Computed values

According to MEAM (force field), CrFe$_2$Ni$_5$ (I4/mmm) has an elastic constant C44 of 103.0 GPa, a Poisson's ratio (Hill average) of 0.310, a longitudinal speed of sound in a polycrystal of 5.903 km/s, a transverse speed of sound in a polycrystal of 3.099 km/s and an elastic Debye temperature of 459.4 K.

At the PET-OMat-S (machine-learned potential) level, Hf$_3$TiMo$_8$ (P-4m2) shows an elastic constant C44 of 68.14 GPa, a highest zone-centre vibration of the computed cell of 345.6 cm⁻¹, a Poisson's ratio (Hill average) of 0.362, a longitudinal speed of sound in a polycrystal of 5.127 km/s, a transverse speed of sound in a polycrystal of 2.384 km/s and an elastic Debye temperature of 306.2 K.

At the SevenNet-l3i5 (machine-learned potential) level, BeHg$_4$Te$_5$ (I-4) shows an elastic constant C44 of 19.29 GPa, a highest zone-centre vibration of the computed cell of 326.1 cm⁻¹, a Poisson's ratio (Hill average) of 0.340, a longitudinal speed of sound in a polycrystal of 2.791 km/s, a transverse speed of sound in a polycrystal of 1.375 km/s and an elastic Debye temperature of 142.4 K.

According to DFT (PBEsol), ScNbRuRh (F-43m) has an elastic constant C44 of 69.29 GPa, a Poisson's ratio (Hill average) of 0.400, a longitudinal speed of sound in a polycrystal of 5.356 km/s, a transverse speed of sound in a polycrystal of 2.188 km/s and an elastic Debye temperature of 294.3 K.

At the MACE-MPA-0 (machine-learned potential) level, VMoRu (P4/nmm) shows an elastic constant C44 of 97.68 GPa, a Poisson's ratio (Hill average) of 0.346, a longitudinal speed of sound in a polycrystal of 6.681 km/s, a transverse speed of sound in a polycrystal of 3.242 km/s and an elastic Debye temperature of 444.4 K.

At the DFT (PBEsol) level, Ra2TeH2 (I4/mmm) shows an elastic constant C44 of 16.86 GPa, a Poisson's ratio (Hill average) of 0.274, a longitudinal speed of sound in a polycrystal of 2.786 km/s, a transverse speed of sound in a polycrystal of 1.554 km/s and an elastic Debye temperature of 169.6 K.

At the DFT (PBEsol) level, LiBaBiCl$_6$ (P312) shows an elastic constant C44 of 12.82 GPa, a Poisson's ratio (Hill average) of 0.344, a longitudinal speed of sound in a polycrystal of 3.149 km/s, a transverse speed of sound in a polycrystal of 1.535 km/s and an elastic Debye temperature of 166.9 K.

According to SevenNet-0 (machine-learned potential), ScRhAu2 (I4/mmm) (remark: doubtful: it relaxed to a cell whose proportions differ from the given one's by over 8%) has an elastic constant C44 of 23.38 GPa, a Poisson's ratio (Hill average) of 0.422, a longitudinal speed of sound in a polycrystal of 3.513 km/s, a transverse speed of sound in a polycrystal of 1.287 km/s and an elastic Debye temperature of 169.0 K.

Experiment gives CdSnAs2 (I-42d) a transverse speed of sound of 2.06 km/s and a Debye temperature of 223 K (from elastic constants). According to MACE-MPA-0 (machine-learned potential), chalcopyrite CdSnAs2 (I-42d) has an elastic constant C44 of 19.30 GPa, a Poisson's ratio (Hill average) of 0.363, a longitudinal speed of sound in a polycrystal of 3.518 km/s, a transverse speed of sound in a polycrystal of 1.633 km/s and an elastic Debye temperature of 177.4 K.

According to PET-OMAD-S (machine-learned potential), Au$_5$In$_5$Sn$_2$Bi$_3$ (R3m) has an elastic constant C44 of 10.99 GPa and a Poisson's ratio (Hill average) of 0.433.

According to MACE-MPA-0+D3(BJ) (machine-learned potential), InAl$_2$NP$_2$ (I-4m2) has an elastic constant C44 of 40.57 GPa, a Poisson's ratio (Hill average) of 0.344, a Vickers hardness (empirical estimate) of 5.692 GPa, a longitudinal speed of sound in a polycrystal of 6.418 km/s, a transverse speed of sound in a polycrystal of 3.127 km/s and an elastic Debye temperature of 402.3 K.

At the PET-OMAD-S (machine-learned potential) level, Ta3W4Mo (P4/mmm) shows an elastic constant C44 of 75.79 GPa, a Poisson's ratio (Hill average) of 0.355, a longitudinal speed of sound in a polycrystal of 4.456 km/s, a transverse speed of sound in a polycrystal of 2.111 km/s and an elastic Debye temperature of 279.0 K.